Simulation summary

1. MoMnCo$_6$ in Amm2: r²SCAN (remark: doubtful) mean distance from Mo to its 12 nearest neighbours 2.539 Å
2. MoW$_5$Ir$_4$Ni$_2$ in Cm: r²SCAN mean distance from Mo to its 12 nearest neighbours 2.725 Å, mean distance from W to its 12 nearest neighbours 2.735 Å